Simulation summary

* Fe10CoPd (C2/m), +1% uniaxial strain along [010]: HSE06 computed energy gap 0.0 eV
* In4SnS4 (Pa-3), on the lattice of In4SnSe4: PBEsol computed energy gap 1.1 eV
* In2FeCo9N3 (P-3m1): PBEsol+SOC computed energy gap 0.0 eV
* Ga3Al4P6As (R3m), +1.2% biaxial strain in the (0001) plane: GW (G0W0 from r2SCAN) computed energy gap 2.0 eV
* BeCu3Te4 (P-43m): HSE06 computed energy gap 0.0 eV
* ordered Ga0.5Al0.5P0.5As0.5 (Pmm2): HSE06 computed energy gap 1.9 eV
* Ti2CdI4 (C2/m), +0.8% biaxial strain in the (001) plane: HSE06 computed energy gap 0.3 eV
* Li2SiF6 (P321), on the lattice of Li2GeF6: GW (G0W0 from r2SCAN) computed energy gap 13.0 eV
* Pd3Ge (I4/mcm), at 9 GPa: r²SCAN computed energy gap 0.0 eV
* NaNCO (R3m), -1.2% biaxial strain in the (0001) plane: GW (G0W0 from PBE) computed energy gap 7.6 eV
* Hf3Zr3CoSb2 (P-62m): SG4 computed energy gap 0.0 eV
* AuTaF6 (P4_2/mcm): r²SCAN computed energy gap 2.1 eV
* BaGe3O4 (P-62c), +0.8% biaxial strain in the (10-10) plane: evGW@r2SCAN computed energy gap 3.8 eV
* Al3NAs2 (P-3m1): WC computed energy gap 0.0 eV
* Mg2PdH4 (I4/mmm): LDA (VWN) computed energy gap 0.0 eV
* Zr4PtCu (I422), +2% biaxial strain in the (100) plane: HSE06 computed energy gap 0.0 eV